Calculated properties

compound; symmetry; system; functional; remark; formation energy E_f [eV]
ZrRuCo2B; P4/mmm; neutral Co vacancy, 30-atom cell, from the pure elements; BEEF-vdW; doubtful: it includes the strain energy of another functional's geometry; 0.9